compound, space group, system, method, remark, E_form [eV]
PtPBr, "P3m1, #156", "neutral phosphorus-site vacancy, 27-atom cell, from the pure elements", PET-MAD-S 1.6 (machine-learned potential), doubtful: it includes the strain energy of another functional's geometry, 2.32